Computed values

Crystal  Space group  Theory  Remark  Mixing energy relative to Ti6BSi2 and Ti6CSi2 in the P-62m structure [meV atom⁻¹]
hexagonal Ti12BCSi4  P-62m  LDA  doubtful: it includes the strain energy of another functional's geometry  -3.324